Computed values

Crystal	Symmetry	System	Method	Remark	Result
β-Si3N4(0001) with 6.0 NH2 and 6.0 NH per nm²	-	Zr atom (in a molecule with no bond to the surface; bonded to 4 N) of intact adsorbed Zr(NEtMe)4, coverage 0.67 per nm²	r²SCAN ΔSCF on r²SCAN+rVV10 geometries	not checked against measurements; less sure for a transition metal in a compound	core-level Zr 3d5/2 binding-energy shift (relative to Zr bonded to 4 N in gaseous Zr(NEtMe)4) -0.54 eV; initial-state part of the Zr 3d5/2 shift (relative to Zr bonded to 4 N in gaseous Zr(NEtMe)4) 0.18 eV; final-state (screening) part of the Zr 3d5/2 shift (relative to Zr bonded to 4 N in gaseous Zr(NEtMe)4) -0.72 eV
an extra Ni atom in borophosphosilicate glass with three B and two P to 14 Si	-	Fermi level at mid-gap	HSE06 on r²SCAN geometries	not checked against measurements; the glass is a bond-switching model	most stable charge state 1 e
gallium nitride (GaN)	-	Ca–Li complex (Ca(Ga)–Li(i)), charge +1, spin 1/2, about Cs symmetry	PBEsol on HSE06 geometries	-	total spin population on the Ca atoms 0.04 electrons; total spin population on the Ga atoms 0.00 electrons; total spin population on the Li atoms 0.00 electrons; total spin population on the N atoms 0.96 electrons
monoclinic ZrO2	P21/c	N–Y complex (NO–YZr), charge +3, spin 1/2, on the O site with 3 Zr at a mean 2.09 Å, about C1 symmetry, nucleus: Zr with 7 O at 2.02 to 2.35 Å, 3.15 Å from the atom with the most spin	DD-PBE0 on HSE06 geometries	the isotropic part is numerically unsure by about 3 MHz; the isotropic part lacks core polarization	a_iso(⁹¹Zr) -14.4 MHz
cadmium telluride (CdTe)	-	interstitial F (F(i))	r²SCAN+rVV10 with HSE06 band edges	a lower state may be missing; a further charge may be stable	q_max (stable charge states) 1 e; lowest thermodynamically stable charge state -1 e
CH3CH(CH3)OH on Ru(0001) precovered with C10H14 (p-cymene) at 0.6 per nm²	-	1.59 nm² cell, cymene: p-cymene	rev-vdW-DF2	this method missed its lab check on clean surfaces; the clean surface's cell may differ in width	adsorption energy penalty vs. the clean surface (positive = weaker binding) 0.06 eV
4H-SiC	-	C–F complex (CSi–FC), 4H polytype, charge +2, spin 1/2, on the hexagonal site of Si and the quasi-cubic site of C, about Cs symmetry, nucleus: F with 2 Si at 1.89 Å, part of the defect, 2.7 Å from the atom with the most spin	PBEsol on HSE06 geometries	in a test radical the isotropic part was over 25% off the all-electron value	isotropic part of the fluorine-19 hyperfine coupling 736 MHz; ¹⁹F axial hyperfine parameter (A∥ − a_iso)/2 3.99 MHz
a free-standing (100) film of 6 cation layers cut from polar orthorhombic (Pca21) Hf0.5Zr0.5O2	-	polar axis c, Hf and Zr in alternate planes, 1×2 cell, bare, doped with 2 N for O and 1 O vacancy per 51 Å² cell, dopants in the outermost cation layer at the face with the lower vacuum level before doping	r²SCAN+rVV10	not checked against measurements; the doped film is only metastable	mean Δ bond vector, doped vs undoped, cation layer 1 from the face with the higher undoped vacuum level 0.12 Å; mean Δ bond vector, doped vs undoped, cation layer 2 from the face with the higher undoped vacuum level 0.15 Å; mean Δ bond vector, doped vs undoped, cation layer 3 from the face with the higher undoped vacuum level 0.19 Å; mean Δ bond vector, doped vs undoped, cation layer 4 from the face with the higher undoped vacuum level 0.26 Å; mean Δ bond vector, doped vs undoped, cation layer 5 from the face with the higher undoped vacuum level 0.39 Å; mean Δ bond vector, doped vs undoped, cation layer 6 from the face with the higher undoped vacuum level 0.68 Å
Sc-doped GaN (P63mc, 6.25% of Ga sites substituted, 2.7×10²¹ cm⁻³)	-	periodic array of neutral dopants, at the undoped r2SCAN lattice, site symmetry 3m	DFT (r2SCAN)	not checked against measurements	average first-shell distance around scandium 2.041 Å; shortest nearest-neighbour bond length at the scandium atom 2.032 Å; largest distance from Sc to a nearest neighbor 2.067 Å; displacement of the Sc atom from its ideal lattice site 0.01 Å; mean NN distance dNN of the replaced atom (undoped host) 1.948 Å
amorphous In-Ga-Zn oxide (In:Ga:Zn = 10:1:1)	-	Ga atom (bonded to 4 O; 1.50 Å from the defect) at an O vacancy (charge 0; the missing O was bonded to 2 Ga and 1 Zn; nearest metals Ga at 1.5 Å, Ga at 1.7 Å, Zn at 2.1 Å, Ga at 3.2 Å and In at 3.5 Å)	DFT (r2SCAN)	such values missed their lab check; a learned potential made the glass; it may ionize in a larger cell	NQCC C_Q for Ga-71 -15.4 MHz; asymmetry parameter of the nuclear quadrupole interaction 0.59
otherwise hydrogen-terminated Ge(001) 2x1 surface	-	reaction B2H6(g) → BH3* + BH3(g) (dissociative adsorption; one BH3 stays on the B atom) at the two atoms of one dimer (bare Ge and bare B), 2.56 nm² cell	RPBE//r²SCAN+rVV10	r2SCAN+rVV10 missed its lab check on barriers; a higher saddle may lie on the way; no saddle was found	activation energy from the start of the reaction path 0.33 eV
the reaction Al(CH3)Cl2* → AlCl2* + CH3* on Al-terminated Ni2Al3(10-11)	-	-	r²SCAN+rVV10//rev-vdW-DF2	the same calculation in rev-vdW-DF2 missed its lab check	Ea from the adsorbed reactant 0.68 eV; energy of the activated complex relative to the reactant in the gas phase -1.79 eV
hexagonal WSe2 (2H, P63/mmc) with 12.5% Ti occupancy of the W site (2.0×10²¹ Ti atoms/cm³)	-	bulk layered crystal, periodic array of neutral dopants, at the undoped r2SCAN+rVV10 lattice, no spin-orbit coupling	r²SCAN on r²SCAN+rVV10 geometries	not checked against measurements; its carriers are neither clearly free nor bound	conduction-band shift ΔEc relative to the undoped crystal, aligned at the host cores 0.135 eV; retained spectral weight at the conduction band minimum (CBM) 93 %; Ti contribution to the conduction band minimum 5.3 %
alpha-Al2O3	R-3c	Ge–Zn complex (GeAl–ZnAl), charge -1, spin 1/2, about C3 symmetry, nucleus: O with 2 Al at 1.83 Å, 1 Ge at 1.99 Å and 1 Zn at 2.22 Å, 1.99 Å from the atom with the most spin, mean of 3 alike	hybrid DFT (HSE06)	this charge is never the stable one	¹⁷O A_iso -57.6 MHz; ¹⁷O anisotropic hfi parameter (A∥ − a)/2 -9.88 MHz; e²qQ/h for ¹⁷O 3.15 MHz; nuclear quadrupole coupling asymmetry η 0.62; spin-up minus spin-down electron count in the atom's Voronoi cell 0.059 electrons; local s-channel spin population (PAW-sphere projection) 0.006 electrons
magnesium oxide (MgO)	-	Na–H complex (Na(Mg)–H(i)), charge -1, spin 1/2, about C3v symmetry, nucleus: O with 1 H at 1.95 Å, 5 Mg at 1.98 to 2.17 Å and 1 Na at 2.30 Å, 1.95 Å from the atom with the most spin, mean of 3 alike	DD-PBE0 on HSE06 geometries	this charge is never the stable one	¹⁷O A_iso -82.9 MHz; ¹⁷O anisotropic hfi parameter (A∥ − a)/2 -18.1 MHz; e²qQ/h for ¹⁷O 1.26 MHz; spin-up minus spin-down electron count in the atom's Voronoi cell 0.106 electrons
amorphous gallium-zinc oxide (5:1 Ga:Zn)	-	Ga atom (bonded to 4 O; 3.12 Å from the defect) at an O vacancy holding one H (charge +1; as H on metal; the missing O was bonded to 3 Ga; nearest metals Ga at 1.8 Å, Ga at 2.3 Å, Ga at 3.1 Å, Zn at 3.1 Å and Ga at 3.5 Å)	HSE06 on r²SCAN geometries	such values missed their lab check; a learned potential made the glass	NQCC C_Q for Ga-71 36.8 MHz